Calculated properties

Task: estimate the DFT-r2SCAN result for Ba4Ag3In in Pmm2.
Answer: elastic constant C44 12.6 GPa, elastic constant C55 9.4 GPa and elastic constant C66 11.4 GPa

Q: What does DFT-r2SCAN give for V3Zn2N in P4132?
A: The elastic constant C11 is 376 GPa, the elastic constant C12 is 126 GPa and the elastic constant C44 is 144 GPa.